Computed values

With PET-OMAD-S (machine-learned potential), we obtain for GaAlIn4As2Sb4 in No. 21 a volume of 23.9 Å³ per atom.
Calculations on a neutral germanium-site vacancy (site 2 of 7) in Sn5Si2Ge7 in No. 160 (42-atom supercell) with HSE12s (remark: doubtful: a label or description may not fit the structure that was computed) yield a density of states within about 0.4 eV of the Fermi level of 0.166 states/eV per atom.
With DFT (LDA), we obtain for substitutional scandium on the tantalum site (site 1 of 2) in strontium tantalum oxide SrTa4O11 in No. 182 (1/8 substitution) a net spin moment of the cell of 1.973 μB and a largest spin moment on one atom of 0.131 μB.
With r2SCAN+D3(BJ), we obtain for VRh3 in Pm-3m a formation energy of -0.42 eV per atom.
With r2SCAN+SOC, we obtain for substitutional lead on the gallium site (site 2 of 2) in In2GeGa2Te5 in No. 8 (1/6 substitution) a density of states within about 0.4 eV of the Fermi level of 0.312 states/eV per atom.
With hybrid DFT (HSE06), we obtain for the (1 1 0) surface of La2Si2O7 in No. 12 (5.7-Å-thick slab) an ionization potential of 6.27 eV.
Calculations on Cs2NbCl4I2 in I4/mmm with r2SCAN-L yield a density of states within about 0.2 eV of the Fermi level of 1.188 states/eV per atom.
With DFT (r2SCAN), we obtain for a neutral Co-on-Ag antisite in CoAgCu6 in P4/mmm (32-atom cell) a density of states within about 0.4 eV of the Fermi level of 0.379 states/eV per atom, a spin polarisation near the Fermi level of -24.51 %, a net spin moment of the cell of 8.589 μB and a largest spin moment on one atom of 1.865 μB.